First-principles data

gas-phase reaction InCp3 + H2O → InCp2(OH) + CpH; transition-state theory on CCSD(T)//PBE0-D3(BJ) (remark: not checked against measurements; the saddle lies below the separated products; the barrier from the reactants' complex may be much higher); log10 of the rate per molecule in s⁻¹ under 100 Pa of the co-reactant (200 °C): -1.8; log10 of the rate per molecule in s⁻¹ under 100 Pa of the co-reactant (300 °C): -1.3; log10 of the rate per molecule in s⁻¹ under 100 Pa of the co-reactant (400 °C): -1.0
gas-phase reaction ZnH2 + NH3 → ZnH(NH2) + H2; transition-state theory on ωB97M-V//PBE0-D3(BJ) (remark: not checked against measurements; the barrier from the reactants' complex may be much higher); log10 of the rate per molecule in s⁻¹ under 100 Pa of the co-reactant (200 °C): -7.3; log10 of the rate per molecule in s⁻¹ under 100 Pa of the co-reactant (300 °C): -5.2; log10 of the rate per molecule in s⁻¹ under 100 Pa of the co-reactant (400 °C): -3.8